- In3Ga3As2Sb4 (space group P3m1): r²SCAN cell length a 4.364 Å, unit-cell parameter c 21.71 Å